Simulation summary

[r2SCAN + T-matrix and Boltzmann transport] beta-SiC, As(Si) center, q = +1, defect density 1×10²⁰ cm⁻³, without phonon-carrier scattering (remark: this method missed its lab check on dopants that give free carriers; the defect's scattering is probably a little low; may not be converged in the phonon mesh): LTC at room temperature with the defect modelled solely by changes in interatomic force constants = 489 W m⁻¹ K⁻¹